Simulation summary

Ta₂NbWSe₆ in R3, no. 146
functional: DFT-r2SCAN
remark: doubtful: it relaxed to a cell whose proportions differ from the given one's by over 8%; without LO-TO splitting
top zone-centre optical mode: 257 1/cm